Crystal, Space group, Case, Functional, Remark, Result
AuNa2AsS4, Pmn21, -, HSE, -, "calculated direct gap Eg,dir 1.985 eV"
B2 C2 La3 O2, #12, -, AM05, -, N(E) within ~0.2 eV of EF 0.286 states/eV per atom
BaGe2O5, C2/m, -, PET-OMat-S (machine-learned potential), -, bulk modulus B 102 GPa
Al5 Ni1 Ru4, #12, -, r²SCAN, -, shortest Al nearest-neighbour distance 2.518 Å; maximum first-shell Al–neighbour separation r_max 3.037 Å
MgMoN2, P63/mmc, "+3% biaxial strain in the (0001) plane, other dimensions held", GGA-PBEsol, -, lowest optical-branch frequency at the BZ center (negative for an imaginary mode) 110.6 cm⁻¹; mean clamped-ion dielectric constant 12.35; zero-frequency electronic refractive index (directional average) 3.515
At2 Ba1, #164, -, DD-RSH-CAM, -, calculated electronic band gap 4.9 eV
C12H12Br12, #2, -, optPBE-vdW, doubtful, directionally averaged hole effective mass (harmonic mean) 3.182 mₑ
Al2 Nb1 O8 Ta1, #3, -, DD-RSH-CAM, -, "calculated direct gap Eg,dir 6.214 eV; median optical transition energy E_med 11.57 eV"